DFT results

Task: estimate the HISS result for oxygen vacancy (V_O) close to the interface between amorphous Al2O3 and amorphous SiO2 (a-SiO2 side, 3.0 Å from interface 2, site with 2 Si nearest neighbors) (remark: one site in one model; a metastable level in HSE06; not converged with the cell's size; the same calculation in HSE06 missed its lab check).
Answer: +2/+1 trap level above the valence band edge of amorphous Al2O3 2.95 eV